First-principles data

compound & space group & case & functional & remark & directional harmonic mean hole mass ⟨1/m$_{h}$*⟩⁻¹ [m_0] & measured \\
\hline
rhombohedral Ga$_{2}$MgS$_{4}$ & R3m & - & optB88-vdW & doubtful & 0.874 & - \\
trigonal Cd$_{6}$Hg$_{2}$S$_{7}$Se & P3m1 & - & SCAN+rVV10 & - & 0.318 & - \\
monoclinic NbLuSr$_{2}$O$_{6}$ & C2/m & - & WC & doubtful & 0.853 & - \\
15R-SiC & - & uniaxial strain ∥ [1$\bar{1}$00]: -1.6% & mBJ & - & 0.684 & SiC (6H, P63mc): hole mass = 1 m_e (p-type, Hall measurements) \\